Calculated properties

amorphous InGaO_x (In/Ga = 1/5), O atom (bonded to 3 Ga at 1.83 to 2.14 Å), melt-quench model no. 2, without defects by DFT-r2SCAN (remark: such values missed their lab check; a learned potential made the glass) => quadrupole coupling C_Q of ¹⁷O 4.85 MHz, field-gradient asymmetry η 0.67
underdense amorphous InGaZnO4 of density 4.75 g/cm³, O atom (bonded to 1 In and 3 Zn at 1.92 to 2.27 Å), melt-quench model no. 4, without defects by DFT-r2SCAN (remark: such values missed their lab check; a learned potential made the glass) => quadrupole coupling C_Q of ¹⁷O -0.60 MHz, field-gradient asymmetry η 0.66
amorphous In2O3, O atom (neighbours In at 2.04 Å (which has 6 O), In at 2.05 Å (5 O), In at 2.09 Å (5 O); 2.89 Å from the defect) at an O vacancy holding one H (charge +1; as H on metal; the missing O was bonded to 4 In; nearest metals In at 1.8 Å, In at 2.6 Å, In at 2.6 Å, In at 3.6 Å and In at 3.6 Å) by LAK on r2SCAN geometries (remark: such values missed their lab check; a learned potential made the glass; includes a lasting rearrangement of the glass) => quadrupole coupling C_Q of ¹⁷O 4.30 MHz, field-gradient asymmetry η 0.28
amorphous In-Zn oxide (In:Zn = 1:3), O atom (bonded to 1 In and 3 Zn; 3.07 Å from the defect) at an O vacancy (charge 0; the missing O was bonded to 2 In and 2 Zn; nearest metals Zn at 1.6 Å, In at 2.0 Å, Zn at 2.2 Å, In at 2.6 Å and Zn at 2.7 Å) by DFT-r2SCAN (remark: such values missed their lab check; a learned potential made the glass; it may ionize in a larger cell) => quadrupole coupling C_Q of ¹⁷O 1.03 MHz, field-gradient asymmetry η 0.29
non-crystalline In–Ga–Zn oxide with [In]:[Ga]:[Zn] = 1:3:2, O atom (bonded to 2 Ga and 1 Zn; 2.93 Å from the defect) at an O vacancy (charge +2; the missing O was bonded to 2 Ga and 1 Zn; nearest metals Ga at 2.3 Å, Zn at 2.7 Å, Ga at 3.2 Å, Ga at 3.4 Å and Zn at 3.5 Å) by LAK on r2SCAN geometries (remark: such values missed their lab check; a learned potential made the glass) => quadrupole coupling C_Q of ¹⁷O 5.00 MHz
amorphous In-Ga-Zn oxide (In:Ga:Zn = 2:2:1), O atom (of a hydroxyl; neighbours In at 2.08 Å (which has 5 O), In at 2.13 Å (6 O); H at 0.991 Å; 0.99 Å from the defect) at interstitial H (charge -1; as a hydroxyl; nearest metals Ga at 2.4 Å, In at 2.6 Å, In at 2.6 Å, In at 2.6 Å and In at 2.9 Å) by HSE06 on r2SCAN geometries (remark: such values missed their lab check; a learned potential made the glass; it may ionize in a larger cell; metals trap two of the electrons, and in HSE06 such forms are almost never as stable as charge +1) => quadrupole coupling C_Q of ¹⁷O 6.04 MHz, field-gradient asymmetry η 0.53
non-crystalline In–Ga–Zn oxide with [In]:[Ga]:[Zn] = 3:1:1, O atom (bonded to 4 In; 2.66 Å from the defect) at interstitial H (charge -1; as H on metal; nearest metals In at 1.8 Å, In at 2.2 Å, Ga at 2.6 Å, In at 2.8 Å and In at 3.4 Å) by DFT-r2SCAN (remark: such values missed their lab check; a learned potential made the glass; usually not the lowest form at this charge; includes a lasting rearrangement of the glass) => quadrupole coupling C_Q of ¹⁷O 3.26 MHz, field-gradient asymmetry η 0.44
non-crystalline In–Ga–Zn oxide with [In]:[Ga]:[Zn] = 3:2:1, O atom (bonded to 2 In, 1 Ga and 1 Zn; 2.77 Å from the defect) at an O vacancy (charge 0; the missing O was bonded to 2 In and 1 Zn; nearest metals In at 1.6 Å, In at 2.3 Å, Ga at 2.8 Å, Zn at 2.9 Å and Ga at 3.4 Å) by HSE06 on r2SCAN geometries (remark: such values missed their lab check; a learned potential made the glass) => quadrupole coupling C_Q of ¹⁷O 2.02 MHz